DFT results

PBEsol gives BaSc₂Zn₂ in Cmmm a Debye temperature Θ_D from the average sound velocity of 194.0 K.
HSE06 predicts that Rb6Au4BrCl in I4/mmm has a Debye temperature Θ_D from the average sound velocity of 118.3 K.
PBEsol gives TaAu₅ in C2/m a Debye temperature Θ_D from the average sound velocity of 180.1 K.
PET-OMAD-S (machine-learned potential) gives HfPd₂Te₆ in R3̄ a Debye temperature Θ_D from the average sound velocity of 121.9 K.
PBEsol predicts that LuH₂Se₂Cl in P2₁/m has a Debye temperature Θ_D from the average sound velocity of 151.1 K.
PBEsol gives cadmium diarsenide in Pna2₁ a Debye temperature Θ_D from the average sound velocity of 219.8 K.
PBEsol gives Zr₂TaIn in P4/mmm a Debye temperature Θ_D from the average sound velocity of 261.5 K.
PBEsol predicts that W₅Ta₄ in C2/m has a Debye temperature Θ_D from the average sound velocity of 316.7 K.
PBEsol predicts that NaCuMgSnSe₄ in I4̄ has a Debye temperature Θ_D from the average sound velocity of 181.8 K.
HSE06 predicts that VRh₂Ni in P4/mmm has a Debye temperature Θ_D from the average sound velocity of 481.8 K.
PBEsol gives Ga₄N₃P in Cm a Debye temperature Θ_D from the average sound velocity of 528.5 K.
PBEsol gives MgScIrNi in F-43m a Debye temperature Θ_D from the average sound velocity of 318.8 K.